At the r2SCAN meta-GGA level, MgAg2GeSe4 (I-4) shows a V/N of 25.8 Å³/atom.
At the PET-OMat-S+D3(BJ) (machine-learned potential) level, In3Ga2P3Sb2 (R3m) (+2% uniaxial strain along [1-100]) (remark: without LO-TO splitting) shows a maximum zone-center phonon frequency (no LO-TO splitting) of 346 cm⁻¹.
At the DFT (PBEsol) level, AlGaNi2 (Fm-3m, No. 225) shows an average DOS within approximately ±0.2 eV of the Fermi level of 0.427 states/eV per atom, an average vF of 7.112 10⁵ m/s, a direction-averaged ωp of 7.256 eV and a direction-averaged ρλ of 7.162 10⁻¹⁶ Ω m².
According to r²SCAN+rVV10+SOC, Al3Ni2Ru (P4/mmm, No. 123) has a V/N of 12.3 Å³/atom.